Calculations on SnSi4C5 [R3m] (+1.6% uniaxial strain along [0001]) with GGA-PBE yield a volume per atom of 11.8 Å^3/atom.